Task: estimate the RPBE result for MoW2O9 (molybdenum tungsten oxide) (P-3m1, trigonal) (remark: doubtful: the cell and its end members may not have kept one structure).
Answer: ΔE_mix vs. Pm-3m WO3 and Pm-3m MoO3 0.446 meV atom⁻¹